DFT results

* Ta₂NbW₃ (space group R3̄m): r²SCAN+SOC (remark: doubtful: it includes the strain energy of another functional's geometry) E_f 0.06 eV per atom